Within PBEsol+D3(BJ), ordered GaP0.5As0.5 [No. 8] is found to have a hole conductivity effective mass (directional harmonic mean) of 0.119 mₑ.
TiCu4S4 [No. 121] (under biaxial strain of -4.5% in the (001) plane) was studied in DFT (PBEsol) (remark: doubtful), where its hole conductivity effective mass (directional harmonic mean) equals 1.148 mₑ.
Within LAK, Al2BiLaO6 [No. 132] is found to have a hole conductivity effective mass (directional harmonic mean) of 1.167 mₑ.
NbTaLi2O6 [No. 146] (under biaxial strain of -2.25% in the (11-20) plane) was studied in vdW-DF-cx (remark: doubtful), where its hole conductivity effective mass (directional harmonic mean) equals 2.124 mₑ.
ordered Sc0.5Ga0.5N [No. 156] (strained +3.6% in shear between [11-20] and [0001]) was studied in DFT (PBEsol), where its hole conductivity effective mass (directional harmonic mean) equals 0.939 mₑ, its total energy per atom referenced to zero strain equals 2.841 meV per atom and its shearing stress equals 1.974 GPa.
Within DFT (LDA), MgZnO2 [P-3m1] (+2.4% uniaxial strain along [11-20], other dimensions held) is found to have a hole conductivity effective mass (directional harmonic mean) of 1.252 mₑ.
ordered Sc0.75In0.25N [No. 12] was studied in DFT (PBEsol), where its hole conductivity effective mass (directional harmonic mean) equals 0.564 mₑ.
Within DFT (PBEsol), ordered In0.4Al0.6As [No. 160] (under biaxial strain of -1.5% in the (0001) plane) is found to have a hole conductivity effective mass (directional harmonic mean) of 0.143 mₑ, a total energy per atom referenced to zero strain of 4.986 meV per atom and an average in-plane normal stress (+ tensile, − compressive) of -2.156 GPa.